DFT (PBEsol) gives RbDyO2 in #166 a magnetic moment per atom of 1.25 μB/atom.

r2SCAN+SOC predicts that the Hf_Sc defect in ScIrAu2 in #123 (1-in-8 replacement) has a mean density of states in a window of roughly ±0.4 eV centred on EF of 0.199 states/eV per atom.

r2SCAN meta-GGA gives Zn substituting for Si in Mn5Si3-type Zr5Si3 in P63/mcm (1 in 12) a lattice parameter a of 7.999 angstrom, a c-axis length of 5.592 angstrom, an avg. dopant–NN distance (11 neighbors) of 2.951 angstrom and a volume change per atom of 0.425 %.

DFT (PBEsol) gives FeCo3B4 in #8 a formation energy from the elements of -0.45 eV atom⁻¹.

r2SCAN meta-GGA predicts that a neutral Hf vacancy in CrTiHfN3 in P3m1 (24-atom cell) (remark: not the ground state; doubtful) has a M_tot per cell of 10.78 Bohr magnetons.

DFT (PBEsol) gives Zr2PtSi2 (100) in #71 (5.7 Å thick) a mean density of states in a window of roughly ±0.2 eV centred on EF of 0.708 states/eV per atom.

MACE-MPA-0 (machine-learned potential) predicts that Ca3MgIn4 in #123 has a frequency of the lowest Γ-point optical mode (negative values denote imaginary frequencies) of 46.09 cm^-1.

optPBE-vdW gives Ti6Ga2C in #225 (remark: doubtful: the average over energy may be far from the value at the Fermi level itself, and can even change the other way) a spin polarization near the Fermi level of -2.87 %.

r2SCAN+SOC predicts that the Ga_V^0 defect (site 2 of 2) in V3GaN in #63 (30-site supercell, all Δμ = 0 relative to the elemental phases) has a ΔEf of 2.21 eV.

r2SCAN meta-GGA gives GaAlS3 (010) in #62 (3.6 Å thick) a calculated smallest direct gap of 3.124 eV.

r2SCAN meta-GGA gives a 2D slab of GeRhTe3 in #148 (thickness 1 layer) a valence band maximum below the vacuum level of 4.99 eV.

HSE06 hybrid DFT gives CuIn2AsTe2 in #119 (remark: doubtful: it includes the strain energy of another functional's geometry) a formation energy from the elements of -0.41 eV atom⁻¹.

HSE06 hybrid DFT gives Hf5Zn (010) in #65 (19.4 Å thick) (remark: doubtful: it includes the strain energy of another functional's geometry) a surface energy σ of 2.05 J m⁻².

SOGGA predicts that VCo2Ga3 in #123 (remark: doubtful: it includes the strain energy of another functional's geometry) has a formation energy from the elements of -0.32 eV atom⁻¹.

r2SCAN+rVV10 predicts that Cu4Al7NiO16 in #10 (two widely spaced dopants) (remark: doubtful) has a mean density of states in a window of roughly ±0.4 eV centred on EF of 0.295 states/eV per atom, a spin polarization near the Fermi level of -93.76 %, a M_tot per cell of 6 Bohr magnetons and a maximum local spin moment of 0.661 Bohr magnetons.

optB88-vdW predicts that BaGaSbF (100) in #129 (9.6 Å thick) has a calculated band-gap energy of 0.25 eV.

DFT (PBEsol) gives WTi3C4 in #139 a V/N of 9.9 Å3/atom.

rev-vdW-DF2 gives Pt3Au2Cu4 in #12 (remark: doubtful: it includes the strain energy of another functional's geometry) a formation energy from the elements of -0.07 eV atom⁻¹.

MACE-MPA-0 (machine-learned potential) predicts that Li2GeZrSe4 in #10 has a B0 of 42 GPa.

DFT (PBEsol) gives Sc2InAl2N5 (010) in #44 (8.8 Å thick) a conduction band minimum below the vacuum level of 2.72 eV.

r2SCAN meta-GGA predicts that Sn substituting for V (site 1 of 2) in V2NbMoTe8 in Pmm2 (1 in 4) (remark: doubtful) has a M_tot per cell of 5.17 Bohr magnetons.

r2SCAN+rVV10 gives Ca2Rh6B (111) in #225 (14.0 Å thick) a mean density of states in a window of roughly ±0.2 eV centred on EF of 0.694 states/eV per atom.

PET-OMat-S (machine-learned potential) gives the v_Ge^0 defect in Sr2GeTe4 in #40 (28-site supercell, all Δμ = 0 relative to the elemental phases) a ΔEf of 1.55 eV.

DFT (PBEsol) gives SrSnF6 in #166 an absorption edge at α = 10 μm⁻¹ of 6.078 eV, a reflectivity R(λ = 589 nm) of 4.923 %, a n(589 nm) of 1.570, an optical extinction coefficient at a wavelength of 589 nm of 0.000, a n(193 nm) of 1.863 and an optical extinction coefficient at a wavelength of 193 nm of 0.260.